Computed values

## RhBiSb (space group P21/c)
r²SCAN results
field gradient Vzz (Rh): 3.71 ×10²¹ V/m²
field gradient's asymmetry (Rh): 0.84
field gradient Vzz (Bi): -27.1 ×10²¹ V/m²
field gradient's asymmetry (Bi): 0.52
quadrupole coupling size (Bi): 276 MHz
highest NQR line (Bi): 45.0 MHz

## SnPbF6 (space group R-3, No. 148)
r²SCAN results
field gradient Vzz (Pb): -4.28 ×10²¹ V/m²
field gradient's asymmetry (Pb): 0.00
field gradient Vzz (Sn): -1.47 ×10²¹ V/m²
field gradient's asymmetry (Sn): 0.00
field gradient Vzz (F): 11.9 ×10²¹ V/m²
field gradient's asymmetry (F): 0.16

## NbZr2HfO (space group P4/mmm, No. 123)
r²SCAN results
field gradient Vzz (O): -0.32 ×10²¹ V/m²
field gradient's asymmetry (O): 0.00
quadrupole coupling size (O): 0.198 MHz
highest NQR line (O): 0.059 MHz

## C32H30Mn2N2O10 (space group P-1, No. 2)
r2SCAN+rVV10 results
field gradient Vzz (N): -7.51 ×10²¹ V/m²
field gradient's asymmetry (N): 0.19
quadrupole coupling size (N): 3.71 MHz
highest NQR line (N): 2.96 MHz
field gradient Vzz (Mn): 3.20 ×10²¹ V/m²
field gradient's asymmetry (Mn): 0.71

## Sc6C2PS3 (space group C2/m, No. 12)
r²SCAN results
field gradient Vzz (C): 0.07 ×10²¹ V/m²
field gradient's asymmetry (C): 0.31
field gradient Vzz (P): 0.53 ×10²¹ V/m²
field gradient's asymmetry (P): 0.16

## PtPd8Mn2 (space group C2/m, No. 12)
r²SCAN results
field gradient Vzz (Mn): -0.98 ×10²¹ V/m²
field gradient's asymmetry (Mn): 0.47
quadrupole coupling size (Mn): 7.86 MHz
highest NQR line (Mn): 2.27 MHz

## ZrSr2BaO5 (space group Immm, No. 71)
r²SCAN results
field gradient Vzz (Ba): 13.2 ×10²¹ V/m²
field gradient's asymmetry (Ba): 0.17
quadrupole coupling size (Ba): 75.4 MHz
highest NQR line (Ba): 37.9 MHz
field gradient Vzz (Sr): -7.40 ×10²¹ V/m²
field gradient's asymmetry (Sr): 0.83

## Mn2Rb3Br4Cl3 (space group Immm, No. 71)
r2SCAN+U+rVV10 results
field gradient Vzz (Mn): 1.09 ×10²¹ V/m²
field gradient's asymmetry (Mn): 0.33
quadrupole coupling size (Mn): 8.71 MHz
highest NQR line (Mn): 2.56 MHz

## In2Pt2La (space group I4/mmm, No. 139)
r²SCAN results
field gradient Vzz (La): 15.6 ×10²¹ V/m²
field gradient's asymmetry (La): 0.00
quadrupole coupling size (La): 77.7 MHz
highest NQR line (La): 16.6 MHz
field gradient Vzz (In): -4.66 ×10²¹ V/m²
field gradient's asymmetry (In): 0.00

## SrMgBi2 (space group P4/nmm)
r2SCAN+rVV10 results
field gradient Vzz (Sr): 0.25 ×10²¹ V/m²
field gradient's asymmetry (Sr): 0.00
quadrupole coupling size (Sr): 1.83 MHz
highest NQR line (Sr): 0.306 MHz
field gradient Vzz (Mg): 0.07 ×10²¹ V/m²
field gradient's asymmetry (Mg): 0.00

## CaLa4Ag5 (space group P4/mmm)
r²SCAN results
field gradient Vzz (Ca): 0.19 ×10²¹ V/m²
field gradient's asymmetry (Ca): 0.00
quadrupole coupling size (Ca): 0.191 MHz
highest NQR line (Ca): 0.041 MHz

## MgCaRaP2 (space group Cmc21, No. 36)
r2SCAN+rVV10 results
field gradient Vzz (Mg): 0.94 ×10²¹ V/m²
field gradient's asymmetry (Mg): 1
quadrupole coupling size (Mg): 4.53 MHz
highest NQR line (Mg): 1.20 MHz

## SnZnIrCa (space group C2/m, No. 12)
r²SCAN results
field gradient Vzz (Ca): -3.68 ×10²¹ V/m²
field gradient's asymmetry (Ca): 0.79
quadrupole coupling size (Ca): 3.63 MHz
highest NQR line (Ca): 0.725 MHz
field gradient Vzz (Zn): 8.83 ×10²¹ V/m²
field gradient's asymmetry (Zn): 0.05

## ZnNiTiP3O12 (space group R3c, No. 161)
r2SCAN+U results
field gradient Vzz (Zn): -2.53 ×10²¹ V/m²
field gradient's asymmetry (Zn): 0.11
quadrupole coupling size (Zn): 7.46 MHz
highest NQR line (Zn): 2.23 MHz
field gradient Vzz (Ni): 1.56 ×10²¹ V/m²
field gradient's asymmetry (Ni): 0.95

## ordered ZnI1.5Br0.5 (space group Pmm2, No. 25)
r2SCAN+rVV10 results
field gradient Vzz (Br): -26.7 ×10²¹ V/m²
field gradient's asymmetry (Br): 0.99
quadrupole coupling size (Br): 199 MHz
highest NQR line (Br): 115 MHz

## ScRuRhIn (space group Pmmm)
r²SCAN results
field gradient Vzz (Sc): -0.81 ×10²¹ V/m²
field gradient's asymmetry (Sc): 0.91
quadrupole coupling size (Sc): 4.32 MHz
highest NQR line (Sc): 0.845 MHz
field gradient Vzz (Ru): 3.69 ×10²¹ V/m²
field gradient's asymmetry (Ru): 0.49

## MgGeP2 (space group I-42d, No. 122)
r²SCAN results
field gradient Vzz (Mg): 1.05 ×10²¹ V/m²
field gradient's asymmetry (Mg): 0.00
quadrupole coupling size (Mg): 5.06 MHz
highest NQR line (Mg): 1.52 MHz
field gradient Vzz (Ge): 0.50 ×10²¹ V/m²
field gradient's asymmetry (Ge): 0.00

## LaRh3Sb (space group Imma)
r²SCAN results
field gradient Vzz (La): -6.31 ×10²¹ V/m²
field gradient's asymmetry (La): 0.18
quadrupole coupling size (La): 31.4 MHz
highest NQR line (La): 6.71 MHz
field gradient Vzz (Sb): 16.8 ×10²¹ V/m²
field gradient's asymmetry (Sb): 0.06

## AgRb2HCl6 (space group P21/c, No. 14)
r2SCAN+rVV10 results
field gradient Vzz (H): 0.43 ×10²¹ V/m²
field gradient's asymmetry (H): 0.03
quadrupole coupling size (H): 0.029 MHz
highest NQR line (H): 0.022 MHz

## Ca2Ir4GaSi3 (space group P-4m2)
r²SCAN results
field gradient Vzz (Ca): 1.30 ×10²¹ V/m²
field gradient's asymmetry (Ca): 0.08
quadrupole coupling size (Ca): 1.29 MHz
highest NQR line (Ca): 0.276 MHz
field gradient Vzz (Ga): -1.88 ×10²¹ V/m²
field gradient's asymmetry (Ga): 0.00

## Fr5PaO5 (space group C2/m)
r2SCAN+rVV10 results
field gradient Vzz (Pa): 73.8 ×10²¹ V/m²
field gradient's asymmetry (Pa): 0.07

## Ag2Zn8Al (space group C2/m)
r²SCAN results
field gradient Vzz (Ag): -1.12 ×10²¹ V/m²
field gradient's asymmetry (Ag): 0.07
field gradient Vzz (Al): 0.60 ×10²¹ V/m²
field gradient's asymmetry (Al): 0.73
quadrupole coupling size (Al): 2.14 MHz
highest NQR line (Al): 0.592 MHz

## EuAuSb (space group P63/mmc)
r2SCAN+rVV10 results
field gradient Vzz (Eu): 0.84 ×10²¹ V/m²
field gradient's asymmetry (Eu): 0.00
quadrupole coupling size (Eu): 18.4 MHz
highest NQR line (Eu): 5.51 MHz
field gradient Vzz (Sb): -24.1 ×10²¹ V/m²
field gradient's asymmetry (Sb): 0.00

## Tutton salt K2Ni(SeO4)2·6H2O
r2SCAN+U results
field gradient Vzz (K): 0.73 ×10²¹ V/m²
field gradient's asymmetry (K): 0.81
quadrupole coupling size (K): 1.07 MHz
highest NQR line (K): 0.591 MHz
field gradient Vzz (Ni): -3.53 ×10²¹ V/m²
field gradient's asymmetry (Ni): 0.04

## Mg3IrPd2In3 (space group P-62m)
r²SCAN results
field gradient Vzz (Mg): 0.41 ×10²¹ V/m²
field gradient's asymmetry (Mg): 0.61
quadrupole coupling size (Mg): 1.99 MHz
highest NQR line (Mg): 0.562 MHz
field gradient Vzz (In): -12.5 ×10²¹ V/m²
field gradient's asymmetry (In): 0.29

## Rh3RbCs2F12 (space group R-3m, No. 166)
r²SCAN results
field gradient Vzz (Cs): -6.67 ×10²¹ V/m²
field gradient's asymmetry (Cs): 0.00
quadrupole coupling size (Cs): 0.553 MHz
highest NQR line (Cs): 0.118 MHz
field gradient Vzz (Rb): 4.02 ×10²¹ V/m²
field gradient's asymmetry (Rb): 0.00

## Ba(ClO4)2·3H2O (space group P63/m, No. 176)
r²SCAN results
field gradient Vzz (Ba): -10.7 ×10²¹ V/m²
field gradient's asymmetry (Ba): 0.00
quadrupole coupling size (Ba): 61.0 MHz
highest NQR line (Ba): 30.5 MHz
field gradient Vzz (Cl): 0.019 ×10²¹ V/m²
field gradient's asymmetry (Cl): 0.00

## MgCd5Cl12 (space group C2/m)
r2SCAN+rVV10 results
field gradient Vzz (Mg): 0.24 ×10²¹ V/m²
field gradient's asymmetry (Mg): 0.00
quadrupole coupling size (Mg): 1.15 MHz
highest NQR line (Mg): 0.345 MHz

## Ca3Ag2Zn2Sb4 (space group P-3m1)
r2SCAN+rVV10 results
field gradient Vzz (Ag): 14.8 ×10²¹ V/m²
field gradient's asymmetry (Ag): 0.00
field gradient Vzz (Zn): -0.62 ×10²¹ V/m²
field gradient's asymmetry (Zn): 0.00
quadrupole coupling size (Zn): 1.84 MHz
highest NQR line (Zn): 0.551 MHz

## V2CaBaO7 (space group Pnma, No. 62)
r²SCAN results
field gradient Vzz (Ba): 8.80 ×10²¹ V/m²
field gradient's asymmetry (Ba): 0.70
quadrupole coupling size (Ba): 50.2 MHz
highest NQR line (Ba): 27.1 MHz
field gradient Vzz (Ca): 4.19 ×10²¹ V/m²
field gradient's asymmetry (Ca): 0.51

## CdRb2Cl2F2 (space group I4/mmm, No. 139)
r2SCAN+rVV10 results
field gradient Vzz (Cl): 7.79 ×10²¹ V/m²
field gradient's asymmetry (Cl): 0.00
quadrupole coupling size (Cl): 15.4 MHz
highest NQR line (Cl): 7.70 MHz
field gradient Vzz (F): 7.82 ×10²¹ V/m²
field gradient's asymmetry (F): 0.17

## Rb2GeCl4F2 (space group C2/m, No. 12)
r2SCAN+rVV10 results
field gradient Vzz (Rb): 1.80 ×10²¹ V/m²
field gradient's asymmetry (Rb): 0.42
quadrupole coupling size (Rb): 5.82 MHz
highest NQR line (Rb): 3.00 MHz
field gradient Vzz (Ge): -4.87 ×10²¹ V/m²
field gradient's asymmetry (Ge): 0.03